First-principles data

When the negative Frank partial dislocation in carborundum in No. 216 (Burgers vector 1/3⟨111⟩, line along ⟨110⟩, fault plane (111), lowest core structure found, dipole array with cores 13 Å apart) is calculated with DFT (r2SCAN) (remark: not checked against measurements), the minimum relative change in atomic Voronoi volume at the Si core, relative to bulk is -8.3 % and the max. ΔV/V_bulk of the atomic Voronoi cells at the Si core is 29.2 %.
We ran DFT (r2SCAN) on Ni-substituted Pbca HfO2 (antipolar orthorhombic), Ni/(all cations) = 3.12%, compensating O vacancy site fraction = 1.56% (stress-free, one quasi-random Hf31NiO63 cell) (remark: not checked against measurements) and found that its shortest pseudocubic lattice parameter is 5.002 Å, its median of the three pseudocubic lattice parameters is 5.074 Å and its longest pseudocubic lattice constant is 5.224 Å.
We ran DD-PBE0 on interstitial O in amorphous In-Ga-Zn oxide (In:Ga:Zn = 3:1:1) (at a site where it rests at charge 0 as a peroxide ion, with O bonded to In at 2.16 Å, In at 2.19 Å, and O bonded to In at 2.16 Å, In at 2.19 Å, Zn at 2.48 Å) (remark: a learned potential made the glass; not checked against measurements, and a related check on crystals missed; one site in one model) and found that its (2−/0) thermodynamic transition level below the conduction band edge is 0.97 eV and its (2−/0) thermodynamic transition level above the valence band edge is 1.93 eV.
We ran DFT (r2SCAN) on an O atom (bonded to 1 Ga and 3 Zn; 3.78 Å from the defect) at interstitial H (charge -1; as a hydroxyl; nearest metals Zn at 2.2 Å, Ga at 2.3 Å, Zn at 2.5 Å, Zn at 2.6 Å and Zn at 2.7 Å) in amorphous gallium-zinc oxide (1:5 Ga:Zn) (remark: not checked against measurements; a learned potential made the glass; metals trap two of the electrons, and in HSE06 such forms are almost never as stable as charge +1; includes a lasting rearrangement of the glass; without the cell's charged background, about 0.2 eV higher per unit of positive charge; with the core hole its sign may differ) and found that its initial-state chemical shift of the O 1s binding energy from its mean in the defect-free film is 0.10 eV and its O 1s binding energy shift in the initial-state approximation, relative to the same atom without the defect is -0.17 eV.
We ran r2SCAN+rVV10 on wurtzite GaN with B on 16.7% of the cation sites ((0001) film at -3% biaxial strain, one quasi-random Ga40B8N48 cell) and found that its mean Z*⊥(Ga), perpendicular to c is 2.58 e, its mean Born effective charge of gallium parallel to the c axis is 2.75 e, its mean Z*⊥(B), perpendicular to c is 2.35 e, its mean Born effective charge of boron parallel to the c axis is 2.49 e, its mean Z*⊥(N), perpendicular to c is -2.54 e and its mean Born effective charge of nitrogen parallel to the c axis is -2.71 e.
When B13C2 in No. 166 (r2SCAN structure) is calculated with LAK + Boltzmann transport with a constant mean free path (remark: the same calculation in r2SCAN missed its lab check), the apparent Hall density at T = 295 K based on the magnitude of the average RH is 4.09 ×10²² cm⁻³ and the carrier Hall mobility normalised to a mean free path of 1 nm at 295 K is 0.837 cm2/V·s.
When ruthenium on the arsenic site (Ru_As) in diarsenic triselenide in No. 12 (on the 4i site with 6 Se neighbours at a mean 2.68 Å) is calculated with hybrid DFT (HSE06) (remark: may be too deep; this method missed its lab check on levels), the zero-phonon line for hole capture in charge state -1 is 0.63 eV, the relaxation energy for hole capture in charge state -1 is 0.12 eV, the peak emission energy Eem for hole capture at charge -1 (if radiative) is 0.51 eV and the emission FWHM at 300 K for hole capture in charge state -1 is 0.18 eV.
When the gas-phase ion-pair formation e⁻ + CuCl(OH) → Cu(OH)⁺ + Cl⁻ + e⁻ is calculated with CCSD(T)//ωB97X-D3(BJ) (remark: not checked against measurements), the thermochemical onset at 0 K is 8.84 eV.
When the reaction RuO(PhEt)* → Ru(PhEt)* + O* on Ru(0001) (PhEt: ethylbenzene) is calculated with rev-vdW-DF2, the stretched Ru-O bond length in the TS geometry (bond breaking) is 2.47 Å, the imaginary frequency of the transition state (magnitude, rigid slab) is 91 cm⁻¹, the net adsorbate charge at the transition state from Bader analysis is -0.45 e and the ZPE difference between transition state and initial state is -0.04 eV.
We ran PBEsol + defect scattering theory on a titanium interstitial (Ti_i) in titanium trialuminide in No. 139 (D022 structure) (remark: not checked against measurements; a host atom left its site as it relaxed) and found that its orientationally averaged specific residual resistivity (dilute limit) is 34.5 μΩ cm per at.%.
We ran ωB97M-V//PBE0-D3(BJ) on the gas-phase reaction Si(NEt2)4 + H2S → Si(NEt2)3(SH) + HNEt2 (remark: not checked against measurements) and found that its ΔH(298 K) of reaction is 2.1 kJ/mol, its ΔG (298 K, 1 bar) is -19 kJ/mol, its ΔG (500 K, 1 bar) is -31 kJ/mol and its ΔG (700 K, 1 bar) is -43 kJ/mol.
When the reaction MoO2(acac)2 → MoO2(acac)* + acac* (MoO2(acac)2 = bis(acetylacetonato)dioxomolybdenum) on bare W(110) (1.48 nm² cell) is calculated with rev-vdW-DF2//r2SCAN+rVV10 (remark: not checked against measurements; other bonds change too), the annealed-surface reaction energy, separated reactants to adsorbed products is -5.64 eV.
When arsenic on the fluorine site (As_F) in calcium difluoride in No. 225 (with the pure elements as reservoirs) is calculated with rev-vdW-DF2 with HSE06 band edges (remark: not checked against measurements), the defect formation energy E^f for a mid-gap Fermi level is 9.51 eV and the favoured charge state with the Fermi energy at the middle of the band gap is 2 e.
When the reactant complex of the gas-phase oxidative addition NbCp(CO)3 + Si2H6 → Nb(SiH3)2Cp(CO)3 (singlet) is calculated with r2SCAN-D4//ωB97X-D3(BJ) (remark: not checked against measurements), the H_rel (298 K, separated reactants as zero) is -94.1 kJ/mol.
We ran HISS on a single water molecule incorporated molecularly or as two hydroxyl groups in amorphous InGaZnO4 with a low density of 4.75 g cm⁻³ (at a site beside a void where it rests at charge 0 as two hydroxyls, with O bonded to Zn at 2.01 Å, In at 2.29 Å, In at 2.30 Å, and O bonded to Ga at 1.91 Å, In at 2.35 Å, Fermi level at the conduction band minimum, against water vapour) (remark: a learned potential made the glass; not checked against measurements, and a related check on crystals missed; without dispersion; one site in one model) and found that its formation energy at charge 0 is -1.23 eV.
We ran r2SCAN+rVV10 on MoO2Cl2 adsorbed on a full inhibitor layer of acetic acid (bound by AcOH + OH* → C2H3O2* + H2O; 6.7 per nm²) on amorphous HfO2 with 6.7 OH per 100 Å² of surface (1.19 nm² cell) (remark: one patch of a glass that a learned potential made) and found that its nearest-neighbor distance from the molecule's Mo to inhibitor O is 2.16 Å, its vertical position of the precursor's Mo atom relative to the topmost non-hydrogen atom of the unperturbed layer, positive above is 0.4 Å and its Bader net charge of the adsorbate is -0.16 e.
When gaseous SbH2Ph (name: dihydrido(phenyl)antimony) is calculated with binary-encounter-Bethe (BEB) theory on Hartree-Fock orbitals with an ωB97M-V threshold (remark: not checked against measurements), the σ_ion (total, electron impact, 70 eV) is 17.9 Å², the σ_ion (total, electron impact, 100 eV) is 17.0 Å², the σ_ion (total, electron impact, 200 eV) is 13.1 Å², the σ_ion (total, electron impact, 500 eV) is 7.50 Å² and the σ_ion (total, electron impact, 1000 eV) is 4.50 Å².
When the dissociative attachment process e + MoSCl2 → Cl + MoSCl⁻ in the gas phase is calculated with ωB97M-V//ωB97X-D3(BJ) (remark: not checked against measurements), the thermochemical onset at 0 K is 2.06 eV.
When the bond scission of adsorbed Mo(CH2CHCH2) that gives Mo(CH2CHCH)* and H* on molybdenum (110) is calculated with r2SCAN+rVV10//rev-vdW-DF2 (remark: this method puts whole depositions too far uphill), the reaction energy at infinite separation of the adsorbed species is -0.29 eV.
We ran RPBE on germanium on the tantalum site (Ge_Ta) in WC-type tantalum(III) nitride (remark: not checked against measurements) and found that its trace of the relaxation volume tensor is 1.5 Å3, its slope of the defect formation energy versus biaxial strain in the (001) plane (tensile positive) is 22 meV/% and its slope of defect formation energy vs. axial tensile strain, uniaxial stress in the [100] direction is 8 meV/%.
We ran r2SCAN+rVV10 on La-substituted Pbca HfO2 (antipolar orthorhombic), La/(all cations) = 18.8%, compensating O vacancy site fraction = 4.69% (stress-free, one quasi-random Hf26La6O61 cell) (remark: the antipolar phase is strongly distorted) and found that its average Bader charge of La is 2.14 e, its average Bader charge of Hf is 2.71 e and its average Bader charge of O is -1.37 e.
We ran PBEsol (partly with r2SCAN force constants) + T-matrix and Boltzmann transport on tantalum on the gallium site (Ta_Ga) in zinc-blende gallium monophosphide (neutral, 2 unpaired electrons) (remark: the same calculation in r2SCAN missed its lab check; leaves out scattering by the defect's spin or reorientation; from a small supercell, whose images affect the defect strongly) and found that its threshold defect concentration (10% decrease in lattice thermal conductivity κ_lat, 300 K) is 1.4e+18 cm⁻³ and its threshold defect concentration (50% decrease in lattice thermal conductivity κ_lat, 300 K) is 3.3e+19 cm⁻³.
We ran r2SCAN with HSE06 band edges on interstitial F in Pb2ZrTiO6 in R3m (in the growth that favours it most, with chemical potentials relative to the elements of -3.17 eV for F) (remark: a lower state may be missing; the guest may have taken a host atom's site; not checked against measurements) and found that its charge-state +1 formation energy (EF at the VB maximum) is 0.95 eV.
We ran DFT-PBEsol on Dy-doped rocksalt AlN with 8.33% of the cation sites substituted (stress-free, one quasi-random Al44Dy4N48 cell) (remark: the same calculation in r2SCAN+rVV10 missed its lab check) and found that its energy above the wurtzite phase is 252.9 meV per formula unit.